Relaxed structures from a DFT study of interstitial H at the Sb core of the 30° Shockley partial in GaSb (F-43m)

They can include metastable forms and reference structures, such as a clean host or a free molecule. Learned potentials proposed many of the starting structures, and made any amorphous part.

The defect in the dipole's cell (Ga288HSb288, charge +1), relaxed in r2SCAN:
577
Lattice="23.1983 -21.2788 1.0439 21.9976 21.2788 -0.9209 0 0 17.3492" pbc="T T T"
Sb 13.514 10.176 -0.389
Ga 16.038 11.049 -0.252
Ga 31.078 11.068 -0.316
Sb 18.602 6.635 -0.201
Sb 26.13 6.626 -0.169
Ga 21.112 7.509 -0.167
Ga 28.626 7.505 -0.225
Sb 21.083 10.167 -0.182
Sb 28.593 10.158 -0.232
Ga 23.59 11.046 -0.178
Sb 16.066 13.715 -0.221
Ga 18.587 14.592 -0.15
Ga 26.092 14.59 -0.171
Ga 18.67 3.979 -0.129
Ga 26.204 3.972 -0.108
Sb 23.592 13.705 -0.139
Sb 26.12 17.247 -0.087
Sb 18.652 17.252 -0.057
Ga 16.456 0.444 0.049
Ga 23.842 0.431 0.046
Ga 21.171 18.152 -0.033
Sb 14.011 -0.486 0.139
Ga 14.038 -3.149 0.296
Ga 29.068 -3.098 0.265
Sb 31.694 -7.503 0.436
Sb 34.227 -3.879 0.434
Ga 11.612 -6.829 0.49
Ga 34.211 -6.566 0.536
Sb 11.626 -4.216 0.503
Sb 9.079 -7.579 0.637
Ga 6.611 -3.129 0.772
Ga 36.772 -3.039 0.929
Sb 6.642 -0.454 0.955
Ga 4.206 0.481 1.051
Sb 44.569 -0.459 1.184
Ga 42.1 0.449 1.253
Sb 4.568 3.122 1.313
Sb 36.936 -0.395 1.415
Ga 7.13 3.981 1.395
Sb 7.183 6.645 1.491
Ga 37.319 4.055 1.626
Sb 37.358 6.693 1.665
Ga 9.72 7.497 1.696
Sb 12.361 3.041 1.831
Sb 34.834 3.217 1.829
Ga 32.363 7.563 1.798
Sb 32.344 10.201 1.823
Ga 12.255 11.095 1.753
Ga 14.869 3.97 1.948
Sb 14.81 6.632 1.861
Sb 29.888 6.634 1.935
Sb 17.308 10.174 1.931
Ga 27.341 11.04 1.945
Sb 10.357 -0.681 2.033
Ga 29.949 3.978 2.005
Sb 22.374 6.627 2.01
Ga 17.326 7.513 1.953
Ga 24.875 7.505 2.001
Sb 24.842 10.161 1.987
Ga 19.823 11.051 1.983
Sb 19.837 13.711 2.023
Sb 27.333 13.692 1.979
Ga 22.346 14.595 2.038
Sb 32.521 -0.438 2.131
Sb 19.946 3.092 2.062
Sb 27.463 3.088 2.065
Ga 22.446 3.972 2.074
Sb 22.396 17.253 2.13
Ga 24.901 18.152 2.105
Sb 25.132 -0.454 2.212
Ga 20.122 0.441 2.226
Ga 27.625 0.433 2.169
Sb 17.647 -0.455 2.256
Ga 12.734 0.431 2.254
Sb 20.26 -18.165 2.387
Ga 22.763 -17.264 2.351
Sb 22.836 -14.608 2.437
Ga 25.347 -13.723 2.448
Ga 22.836 -6.643 2.443
Sb 22.774 -3.986 2.371
Ga 17.764 -3.11 2.385
Ga 25.277 -3.108 2.375
Ga 17.853 -13.709 2.499
Sb 17.858 -11.059 2.525
Sb 25.373 -11.064 2.479
Ga 20.357 -10.178 2.477
Ga 27.889 -10.188 2.529
Sb 20.334 -7.523 2.458
Sb 27.881 -7.527 2.498
Ga 15.326 -6.67 2.525
Sb 15.285 -4.016 2.466
Sb 30.354 -3.98 2.478
Ga 32.863 -3.055 2.531
Ga 12.862 -10.247 2.647
Ga 30.396 -6.641 2.579
Ga 10.345 -3.277 2.617
Sb 32.942 -11.1 2.688
Sb 12.855 -7.615 2.66
Sb 35.476 -7.503 2.739
Ga 34.81 0.705 2.668
Ga 7.829 -6.707 2.825
Sb 7.84 -4.064 2.892
Ga 38.007 -6.657 2.98
Ga 8.081 0.433 3.035
Sb 38.063 -3.994 3.073
Ga 40.609 -3.13 3.164
Sb 3.014 -0.456 3.208
Ga 0.55 0.458 3.283
Sb 40.882 -0.474 3.41
Ga 38.415 0.392 3.52
Sb 8.44 3.053 3.55
Sb 38.539 3.083 3.74
Ga 11.01 3.88 3.929
Sb 10.996 6.572 3.895
Ga 36.115 7.562 3.853
Sb 13.516 10.179 3.949
Ga 33.63 4.172 3.989
Sb 33.593 6.779 3.982
Ga 13.515 7.5 4.003
Ga 31.094 11.056 4.017
Sb 18.601 6.633 4.137
Ga 28.635 7.517 4.109
Sb 28.598 10.168 4.103
Ga 16.037 11.058 4.087
Sb 16.058 13.726 4.121
Sb 16.161 3.089 4.157
Sb 31.211 3.092 4.159
Ga 18.669 3.975 4.211
Ga 26.204 3.97 4.229
Sb 26.14 6.626 4.167
Ga 21.11 7.509 4.171
Sb 21.086 10.168 4.154
Ga 23.592 11.05 4.159
Sb 23.601 13.709 4.195
Ga 18.58 14.595 4.195
Ga 26.104 14.595 4.163
Sb 26.151 17.254 4.242
Ga 31.28 0.409 4.31
Sb 23.712 3.088 4.255
Sb 18.639 17.255 4.296
Ga 21.157 18.152 4.313
Sb 28.809 -0.455 4.392
Sb 21.389 -0.448 4.399
Ga 16.357 0.441 4.389
Ga 23.876 0.434 4.374
Sb 23.997 -18.159 4.515
Ga 26.522 -17.259 4.53
Ga 21.511 -3.103 4.529
Sb 13.885 -0.479 4.48
Ga 19.02 -17.272 4.573
Sb 26.599 -14.603 4.62
Ga 21.587 -13.724 4.614
Sb 21.605 -11.066 4.645
Ga 24.111 -10.184 4.644
Sb 24.093 -7.526 4.623
Ga 19.078 -6.644 4.627
Sb 19.019 -3.99 4.561
Sb 26.546 -3.994 4.569
Ga 14.02 -3.137 4.626
Ga 29.054 -3.101 4.61
Sb 19.088 -14.614 4.652
Ga 29.128 -13.734 4.695
Sb 29.161 -11.066 4.711
Ga 16.608 -10.18 4.703
Sb 16.584 -7.531 4.69
Ga 26.604 -6.651 4.651
Sb 14.12 -11.083 4.801
Ga 31.686 -10.183 4.831
Sb 31.699 -7.504 4.772
Ga 11.579 -6.713 4.811
Sb 11.559 -4.069 4.815
Sb 34.246 -3.883 4.768
Ga 34.219 -6.569 4.87
Sb 9.08 -7.577 4.972
Ga 6.655 -3.124 5.099
H 10.023 -0.654 5.083
Ga 36.814 -3.084 5.247
Sb 6.817 -0.456 5.23
Ga 34.895 0.699 5.181
Ga 4.345 0.461 5.335
Sb 44.506 -0.458 5.561
Ga 42.027 0.447 5.645
Sb 4.592 3.112 5.639
Sb 37.177 -0.467 5.702
Ga 7.153 3.954 5.722
Sb 7.196 6.627 5.818
Ga 37.345 4.06 5.921
Sb 37.368 6.696 5.999
Ga 9.727 7.49 6.03
Sb 34.875 3.198 6.08
Ga 12.255 11.094 6.091
Sb 12.352 3.045 6.184
Sb 14.808 6.632 6.202
Ga 32.357 7.58 6.184
Sb 32.342 10.217 6.184
Ga 14.863 3.97 6.29
Ga 29.941 3.987 6.306
Sb 22.375 6.627 6.346
Sb 29.882 6.643 6.274
Ga 17.325 7.513 6.29
Ga 24.876 7.505 6.334
Sb 17.31 10.174 6.265
Sb 24.841 10.16 6.323
Ga 19.825 11.048 6.319
Ga 27.34 11.038 6.283
Sb 27.33 13.689 6.319
Sb 32.745 -0.381 6.414
Sb 19.945 3.093 6.401
Sb 27.457 3.09 6.406
Ga 22.445 3.971 6.413
Sb 19.845 13.708 6.356
Ga 22.354 14.596 6.372
Ga 24.922 18.156 6.431
Ga 20.113 0.441 6.545
Sb 22.414 17.254 6.458
Sb 25.097 -0.456 6.577
Sb 17.632 -0.45 6.568
Ga 27.576 0.435 6.551
Sb 20.248 -18.166 6.731
Ga 22.756 -17.265 6.694
Sb 22.767 -3.987 6.714
Ga 17.752 -3.104 6.717
Ga 25.269 -3.109 6.717
Ga 12.693 0.441 6.662
Sb 22.833 -14.608 6.778
Ga 17.859 -13.703 6.833
Ga 25.345 -13.719 6.789
Sb 25.376 -11.06 6.816
Ga 20.357 -10.175 6.818
Sb 20.329 -7.52 6.802
Sb 27.892 -7.518 6.833
Ga 22.831 -6.642 6.784
Sb 15.271 -4.002 6.8
Sb 30.378 -3.959 6.809
Sb 10.302 -0.67 6.796
Sb 17.858 -11.054 6.865
Ga 27.894 -10.182 6.867
Ga 15.318 -6.656 6.859
Ga 30.41 -6.626 6.911
Ga 32.893 -3.018 6.853
Sb 32.945 -11.106 7.024
Ga 12.852 -10.212 6.972
Sb 12.836 -7.573 6.967
Sb 35.471 -7.504 7.081
Ga 10.335 -3.293 7.053
Ga 7.823 -6.708 7.162
Sb 7.826 -4.069 7.246
Ga 38 -6.655 7.332
Sb 38.044 -3.989 7.441
Ga 40.585 -3.118 7.515
Sb 3.093 -0.453 7.494
Ga 8.003 0.439 7.507
Ga 0.622 0.455 7.58
Sb 40.762 -0.454 7.804
Sb 8.426 3.061 7.91
Ga 38.274 0.481 7.954
Sb 38.511 3.14 8.09
Sb 10.992 6.569 8.236
Ga 36.113 7.566 8.186
Ga 11.002 3.876 8.289
Ga 33.644 4.011 8.301
Sb 33.627 6.668 8.307
Ga 13.51 7.499 8.343
Sb 13.517 10.178 8.286
Sb 28.596 10.166 8.443
Ga 16.04 11.051 8.423
Ga 31.079 11.086 8.357
Sb 16.161 3.089 8.498
Sb 31.178 3.121 8.485
Ga 18.664 3.98 8.548
Sb 18.601 6.637 8.475
Sb 26.131 6.629 8.507
Ga 21.111 7.511 8.508
Ga 28.627 7.512 8.45
Sb 21.085 10.169 8.493
Ga 23.592 11.05 8.497
Sb 16.069 13.716 8.454
Sb 23.598 13.709 8.535
Ga 18.59 14.593 8.525
Ga 26.099 14.598 8.502
Ga 31.406 0.477 8.556
Sb 23.708 3.087 8.595
Ga 26.202 3.974 8.568
Sb 18.659 17.253 8.618
Sb 26.142 17.255 8.584
Ga 21.18 18.152 8.642
Sb 21.34 -0.448 8.747
Sb 28.913 -0.446 8.689
Ga 16.39 0.441 8.727
Ga 23.83 0.432 8.727
Sb 24.014 -18.161 8.844
Sb 13.929 -0.453 8.847
Ga 19.018 -17.268 8.917
Ga 26.537 -17.266 8.858
Sb 18.999 -3.984 8.9
Sb 26.557 -3.986 8.902
Ga 21.495 -3.103 8.868
Ga 29.069 -3.097 8.94
Sb 19.084 -14.61 8.991
Sb 26.608 -14.608 8.951
Ga 21.586 -13.724 8.953
Ga 29.137 -13.743 9.022
Sb 21.608 -11.065 8.982
Sb 29.164 -11.073 9.044
Ga 16.596 -10.179 9.041
Ga 24.115 -10.181 8.981
Sb 16.565 -7.526 9.03
Sb 24.101 -7.523 8.958
Ga 19.062 -6.64 8.966
Ga 26.612 -6.645 8.985
Ga 14.009 -3.114 8.961
Sb 14.099 -11.064 9.136
Sb 31.695 -7.506 9.109
Sb 34.228 -3.881 9.109
Ga 31.686 -10.185 9.164
Ga 11.597 -6.733 9.16
Ga 34.212 -6.568 9.21
Sb 11.577 -4.11 9.205
Sb 9.082 -7.559 9.31
Ga 6.638 -3.114 9.451
Ga 36.772 -3.041 9.604
Sb 6.749 -0.449 9.668
Ga 4.29 0.459 9.7
Sb 44.586 -0.459 9.864
Ga 42.112 0.446 9.931
Sb 4.58 3.11 9.981
Sb 36.934 -0.397 10.091
Ga 7.139 3.967 10.065
Sb 7.19 6.636 10.161
Ga 37.32 4.055 10.299
Sb 37.359 6.693 10.338
Ga 9.725 7.494 10.367
Ga 12.257 11.094 10.428
Sb 12.349 3.017 10.524
Sb 34.835 3.217 10.503
Sb 14.806 6.628 10.538
Ga 32.363 7.573 10.472
Sb 32.342 10.212 10.496
Sb 10.227 -0.628 10.569
Ga 14.846 3.963 10.626
Sb 29.889 6.639 10.609
Ga 17.321 7.512 10.628
Sb 17.308 10.174 10.606
Ga 27.341 11.044 10.62
Sb 19.937 3.092 10.74
Sb 27.465 3.09 10.739
Ga 29.95 3.982 10.68
Sb 22.371 6.626 10.686
Ga 24.873 7.506 10.676
Sb 24.842 10.161 10.662
Ga 19.823 11.051 10.658
Sb 19.841 13.713 10.697
Sb 27.335 13.696 10.654
Ga 22.351 14.598 10.712
Sb 32.522 -0.438 10.804
Ga 27.625 0.435 10.842
Ga 22.439 3.97 10.751
Sb 22.409 17.258 10.805
Ga 24.918 18.158 10.777
Sb 25.133 -0.453 10.884
Sb 17.587 -0.446 10.946
Ga 20.078 0.439 10.908
Ga 22.769 -17.267 11.024
Sb 22.772 -3.985 11.043
Ga 25.275 -3.107 11.049
Ga 12.576 0.383 10.987
Sb 20.265 -18.167 11.061
Sb 22.84 -14.611 11.111
Ga 25.352 -13.726 11.121
Sb 20.332 -7.521 11.13
Ga 22.834 -6.641 11.116
Sb 15.252 -3.99 11.142
Ga 17.738 -3.1 11.065
Ga 17.853 -13.707 11.173
Sb 17.858 -11.056 11.197
Sb 25.375 -11.067 11.152
Ga 20.356 -10.176 11.151
Ga 27.891 -10.19 11.199
Sb 27.882 -7.529 11.17
Ga 15.307 -6.644 11.204
Sb 30.355 -3.981 11.152
Ga 32.864 -3.056 11.205
Ga 12.846 -10.195 11.325
Sb 12.821 -7.55 11.343
Ga 30.397 -6.642 11.251
Ga 34.809 0.705 11.341
Sb 32.944 -11.103 11.361
Sb 35.477 -7.504 11.414
Ga 10.314 -3.111 11.352
Ga 7.829 -6.697 11.502
Sb 7.855 -4.06 11.574
Ga 38.008 -6.658 11.655
Sb 38.065 -3.994 11.747
Ga 40.611 -3.13 11.837
Ga 8.196 0.42 11.837
Sb 3.074 -0.451 11.874
Ga 0.594 0.453 11.955
Sb 40.884 -0.475 12.082
Ga 38.416 0.391 12.192
Sb 8.42 3.066 12.244
Sb 38.542 3.081 12.412
Ga 36.113 7.568 12.519
Ga 10.983 3.887 12.599
Sb 10.995 6.577 12.573
Sb 13.517 10.179 12.625
Ga 33.63 4.173 12.662
Sb 33.592 6.781 12.653
Ga 13.512 7.499 12.679
Ga 31.095 11.06 12.694
Sb 16.145 3.083 12.834
Sb 31.212 3.092 12.832
Sb 18.594 6.628 12.813
Sb 26.14 6.627 12.841
Ga 21.104 7.506 12.846
Ga 28.635 7.52 12.783
Sb 21.083 10.166 12.829
Sb 28.598 10.171 12.778
Ga 23.59 11.048 12.834
Ga 16.037 11.058 12.762
Sb 16.059 13.727 12.796
Ga 26.105 14.597 12.839
Sb 23.712 3.087 12.928
Ga 18.656 3.969 12.889
Ga 26.204 3.97 12.903
Sb 23.601 13.708 12.87
Ga 18.582 14.595 12.868
Sb 26.152 17.256 12.924
Ga 23.874 0.434 13.043
Ga 31.281 0.41 12.983
Sb 18.641 17.256 12.969
Ga 21.16 18.153 12.984
Sb 28.811 -0.455 13.064
Sb 21.385 -0.449 13.062
Ga 16.285 0.434 13.101
Sb 24.006 -18.161 13.188
Ga 19.023 -17.273 13.245
Ga 26.532 -17.266 13.198
Sb 19.014 -3.989 13.228
Sb 26.548 -3.995 13.24
Ga 21.507 -3.103 13.2
Sb 13.79 -0.476 13.213
Sb 19.09 -14.615 13.323
Sb 26.604 -14.607 13.292
Ga 21.59 -13.725 13.285
Sb 21.606 -11.067 13.316
Ga 24.113 -10.185 13.316
Sb 24.095 -7.527 13.294
Ga 26.606 -6.652 13.323
Ga 19.075 -6.643 13.298
Ga 14 -3.121 13.323
Ga 29.055 -3.102 13.283
Ga 29.13 -13.73 13.359
Sb 29.162 -11.064 13.381
Ga 16.606 -10.177 13.373
Sb 16.58 -7.527 13.356
Sb 31.7 -7.504 13.445
Sb 34.247 -3.883 13.442
Sb 14.117 -11.075 13.46
Ga 31.687 -10.182 13.502
Ga 11.552 -6.645 13.518
Ga 34.22 -6.569 13.544
Sb 11.515 -3.985 13.537
Sb 9.075 -7.573 13.649
Ga 6.662 -3.14 13.779
Ga 36.814 -3.084 13.92
Sb 6.858 -0.473 13.948
Ga 34.894 0.7 13.854
Ga 4.381 0.458 14.034
Sb 44.517 -0.457 14.224
Ga 42.035 0.448 14.312
Sb 4.593 3.116 14.317
Sb 37.176 -0.466 14.374
Ga 7.138 3.993 14.388
Sb 7.19 6.654 14.495
Ga 37.345 4.059 14.589
Sb 37.369 6.695 14.663
Ga 9.725 7.5 14.701
Sb 34.875 3.198 14.753
Ga 12.256 11.097 14.765
Sb 12.312 3.02 14.86
Sb 14.794 6.614 14.878
Sb 29.882 6.64 14.948
Ga 32.357 7.575 14.858
Sb 17.304 10.165 14.94
Sb 32.342 10.211 14.858
Ga 14.837 3.944 14.965
Ga 29.942 3.985 14.979
Sb 22.374 6.626 15.02
Ga 17.314 7.501 14.966
Ga 24.876 7.503 15.008
Sb 24.84 10.158 14.998
Ga 19.82 11.043 14.994
Ga 27.339 11.035 14.959
Sb 19.841 13.704 15.031
Sb 27.326 13.686 14.997
Ga 22.351 14.593 15.046
Sb 32.745 -0.381 15.087
Sb 19.946 3.091 15.073
Sb 27.458 3.088 15.079
Ga 22.446 3.97 15.086
Sb 22.407 17.253 15.134
Ga 24.912 18.157 15.107
Sb 17.647 -0.457 15.228
Sb 25.101 -0.457 15.244
Ga 20.125 0.439 15.212
Ga 27.578 0.433 15.221
Sb 20.251 -18.165 15.404
Ga 22.76 -17.265 15.365
Sb 22.835 -14.608 15.45
Sb 22.77 -3.989 15.382
Ga 17.758 -3.11 15.392
Ga 25.272 -3.111 15.388
Ga 12.561 0.41 15.426
Ga 17.86 -13.705 15.502
Ga 25.347 -13.72 15.459
Sb 17.86 -11.056 15.532
Sb 25.376 -11.06 15.489
Ga 20.358 -10.177 15.488
Ga 27.894 -10.182 15.539
Sb 20.332 -7.523 15.469
Sb 27.892 -7.518 15.507
Ga 15.324 -6.667 15.533
Ga 22.833 -6.644 15.455
Sb 15.279 -4.016 15.469
Sb 30.379 -3.959 15.483
Ga 32.893 -3.017 15.527
Ga 12.854 -10.225 15.636
Sb 12.842 -7.588 15.625
Ga 30.41 -6.625 15.585
Sb 32.944 -11.098 15.699
Sb 35.472 -7.502 15.756
Ga 7.822 -6.72 15.841
Ga 10.312 -3.258 15.81
Sb 7.818 -4.082 15.934
Ga 38 -6.653 16.006
Sb 38.044 -3.988 16.114
Ga 40.585 -3.116 16.187
Sb 3.079 -0.45 16.169
Ga 7.928 0.473 16.202
Ga 0.611 0.459 16.251
Sb 10.286 -0.67 16.44
Sb 40.762 -0.452 16.471
Ga 38.274 0.483 16.624
Sb 8.39 3.087 16.577
Sb 38.51 3.143 16.763
Ga 10.977 3.89 16.949
Sb 10.983 6.578 16.912
Ga 36.117 7.552 16.854
Ga 33.644 4.007 16.975
Sb 33.628 6.662 16.98
Ga 13.507 7.497 17.017
Ga 31.405 0.475 17.23
Sb 16.168 3.084 17.166
Sb 31.177 3.118 17.159
Sb 23.711 3.085 17.268
Sb 21.358 -0.452 17.41
Sb 28.911 -0.447 17.363
Sb 24.009 -18.159 17.52
Ga 26.531 -17.261 17.531
Ga 21.505 -3.106 17.539
Ga 19.017 -17.267 17.589
Sb 26.604 -14.604 17.626
Ga 21.585 -13.723 17.625
Sb 24.101 -7.523 17.631
Ga 19.071 -6.648 17.637
Sb 19.013 -3.993 17.568
Sb 26.557 -3.986 17.576
Sb 19.083 -14.609 17.664
Ga 29.131 -13.732 17.7
Sb 21.608 -11.065 17.655
Sb 29.161 -11.065 17.722
Ga 16.602 -10.192 17.712
Ga 24.115 -10.181 17.654
Sb 16.577 -7.54 17.697
Ga 26.612 -6.645 17.659
Sb 14.107 -11.083 17.797
Ga 31.685 -10.181 17.84
